Calculated properties

Within GGA-PBEsol, Pd-site Re (RePd) (site 1 of 2) in D022 NbPd3 [I4/mmm] (1 in 27) is found to have an energy of substitution of 1.4 eV.
Al substituting for Ge in Ba4Zn3Ge [Pmm2] (1 in 4) was studied in PET-MAD-S 1.6 (machine-learned potential), where its energy of substitution equals 0.9 eV.
Within GGA-PBEsol, Ta-site Mo (MoTa) in TaFeSi [Pnma] (1 in 8) is found to have an energy of substitution of 0.6 eV.
In-site Ti (TiIn) in D019 Ni3In (1 in 6) was studied in PET-OMat-S (machine-learned potential), where its energy of substitution equals -1.4 eV.
Within GGA-PBEsol, Se substituting for Bi in Bi2Si3O9 [P63/m] (1 in 4) is found to have an energy of substitution of 4.8 eV.
Ta-site Sb (SbTa) (site 1 of 2) in Ta3PbS6 [P6_3/mcm] (1 in 12) was studied in GAM, where its energy of substitution equals 4.0 eV.
Mo-site Re (ReMo) in MoNi5 [F-43m] (1 in 4) was studied in GGA-PBEsol, where its energy of substitution equals 0.8 eV.
Ga substituting for In (site 5 of 6) in In6Al2P5Sb3 [Pm] (1 in 12) was studied in PET-OMat-S (machine-learned potential), where its energy of substitution equals 0.0 eV.